intermediate species in the vapor-phase ligand exchange of WH(O)2Cl with BH3 producing WH2(O)2 and BH2Cl, 2S+1 = 1, both reactant-side and product-side bonds present; ωB97M-V//ωB97X-D3(BJ) (remark: not checked against measurements); enthalpy at 298 K relative to the separated reactants -71.5 kJ/mol
amorphous In-Ga-O with In:Ga = 2:1, O atom (bonded to 2 In and 2 Ga; 3.39 Å from the defect) at an O vacancy holding one H (charge +1; as H on metal; the missing O was bonded to 2 In and 1 Ga; nearest metals Ga at 1.9 Å, In at 2.3 Å, In at 2.6 Å, In at 3.2 Å and In at 3.4 Å); HSE06 on r2SCAN geometries (remark: such values missed their lab check; a learned potential made the glass); quadrupole coupling C_Q of ¹⁷O 2.51 MHz
a 4-atom Mo cluster on monolayer MoTe2, lowest form found, unreacted with the surface; HSE06+D3(BJ)//r2SCAN+rVV10 (remark: the same calculation in r2SCAN+rVV10 missed its lab check; rests on an intact structure that is metastable against reacting with the surface; the program warned about an electronic state); energy to split into adsorbed clusters of 2 and 2 atoms 0.94 eV
bare Al(111), reacted NO (split into N (on Al) and O (on Al)), coverage 0.91 per nm²; r2SCAN on r2SCAN+rVV10 geometries (remark: other products may be lower); work function with the adsorbate 4.15 eV
diamond-cubic Ge, S–O complex (S_Ge–O_i), ground-state configuration in each charge state; r2SCAN meta-GGA; relaxation volume (charge 0) 16.3 Å³; slope of the formation energy with tensile biaxial strain in the (001) plane (charge 0, minimum over orientations) -103 meV/%; slope of the formation energy with tensile biaxial strain in the (001) plane (charge 0, maximum over orientations) -86 meV/%; slope of the formation energy with tensile strain under uniaxial stress along [110] (charge 0, minimum over orientations) -139 meV/%; slope of the formation energy with tensile strain under uniaxial stress along [110] (charge 0, maximum over orientations) 38 meV/%
acid dissociation [Ca(C6H6O7)(H2O)5] ⇌ [Ca(C6H5O7)(H2O)5]⁻ + H⁺ in water, ligand, in any protonation state: citrate; r2SCAN-D4/SMD//B3LYP-D4 with 12 explicit outer waters (remark: the same calculation in ωB97M-V/SMD missed its lab check; the method's mean absolute error on like measurements is 2.6 log units); pKa at 25 °C 3.3
zircon-type HfSiO4, vanadium dopant on a Hf site, charge -2, spin 3/2, about C2v symmetry, nucleus: O with 1 Si at 1.60 Å, 1 V at 2.12 Å and 1 Hf at 2.16 Å, 2.12 Å from the atom with the most spin, mean of 2 alike; r2SCAN on HSE06 geometries (remark: the sign means little, as η is near 1); quadrupole coupling eQVzz/h of ¹⁷O -2.46 MHz
clean Cu(100), surface Cu atom (bonded to 8 Cu, and to Sn of the adsorbate; level with the adsorbate-free surface's top heavy atom; one of 2 alike) beside reacted Sn(NMe2)4 (split into C6H18N3Sn (on Cu) and C2H6N (on Cu)), at a coverage of 0.99/nm²; RPBE ΔSCF on r2SCAN+rVV10 geometries (remark: its lab check passed, but had no case like this; other products may be lower); core-level Cu 2p3/2 binding energy (from the Fermi level, calibrated to one measured line) 932.78 eV; core-level Cu 2p3/2 binding-energy shift (relative to the substrate's own line) -0.03 eV
amorphous phase of In-Ga-Zn-O with 2:3:1 cation stoichiometry, O atom (bonded to 2 In and 2 Ga; to 1 In and 2 Ga without the defect; 3.34 Å from the defect) at an O vacancy holding one H (charge +1; as H on metal; the missing O was bonded to 1 In and 2 Ga; nearest metals Ga at 1.8 Å, In at 1.9 Å, Ga at 2.8 Å, Ga at 3.3 Å and Ga at 3.4 Å); r2SCAN meta-GGA (remark: such values missed their lab check; a learned potential made the glass); quadrupole coupling C_Q of ¹⁷O -2.34 MHz; field-gradient asymmetry η 0.80
amorphous In-Ga-O with In:Ga = 1:2, O atom (neighbours Ga at 1.82 Å (which has 4 O), In at 2.21 Å (7 O), In at 2.22 Å (5 O); 2.97 Å from the defect) at an O vacancy (charge 0; the missing O was bonded to 1 In and 2 Ga; nearest metals In at 1.7 Å, Ga at 1.8 Å, Ga at 2.8 Å, Ga at 3.1 Å and In at 3.3 Å); r2SCAN with a full core hole (remark: such values missed their lab check; a learned potential made the glass; includes a lasting rearrangement of the glass); shift of the onset of the O K-edge absorption (relative to the same atom without the defect) -0.54 eV; shift of the centroid of the O K-edge absorption (relative to the same atom without the defect) 0.00 eV
PtAl2 (Fm-3m, #225), Ga dopant on a Pt site, chemical-potential range limited by precipitation of the pure elements or by vacancies forming spontaneously, without other compounds as competing phases; r2SCAN meta-GGA (remark: not checked against measurements); solution energy (Pt-rich, Ga from bulk Ga) 2.29 eV; solution energy (Al-rich, Ga from bulk Ga) -0.61 eV
OH-terminated amorphous SiO2 (4.1 OH nm⁻²), band of the torsion of OH bonded to Si (one mode per cell) at the reacting site after the step O-H* + HfCl4 → O-HfCl3* + HCl, simulation cell of 1.5 nm²; DFT (PBEsol) (remark: such values missed their lab check in r2SCAN+rVV10; one small patch, and a learned potential made the glass; the product may have lower forms; less sure, as it couples to atoms that were held); harmonic wavenumber 468 cm-1
bare (111) face of Cu2O, C atom (bonded to O and Mo; one of 4 alike) of intact adsorbed Mo(CO)6, at a coverage of 0.81/nm²; r2SCAN+rVV10 (remark: another termination may be more stable; the surface is metastable, as it has a lower form; partly dissociated, with a bond stretched by over 18%; includes a rearrangement of the slab; a bond of the surface opens); bond length C-O 1.14 Å; bond length C-Mo 2.06 Å; height above the adsorbate-free surface's top heavy atom 1.9 Å
amorphous In-Ga-Zn oxide (In:Ga:Zn = 10:1:1), O atom (bonded to 3 In; 2.60 Å from the defect) at interstitial H (charge +1; as a hydroxyl; nearest metals In at 2.7 Å, In at 2.7 Å, In at 2.7 Å, In at 3.2 Å and In at 3.2 Å); LAK on r2SCAN geometries (remark: such values missed their lab check; a learned potential made the glass; the structure isn't a minimum in HSE06; the sign means little, as η is near 1); quadrupole coupling C_Q of ¹⁷O -3.94 MHz
Ga3AlP4 (P-43m, #215), As interstitial defect, ordered alloy, chemical potentials referenced to the elemental phases; rev-vdW-DF2 with HSE06 band edges (remark: a lower state may be missing; the guest may have taken a host atom's site; not checked against measurements); formation energy with Fermi level in mid gap 3.81 eV; most stable charge with Fermi level in mid gap 1 e
diffusion of the interstitial F in bulk RuAl; DFT (PBEsol) (remark: the same calculation in r2SCAN missed its lab check); migration barrier 0.12 eV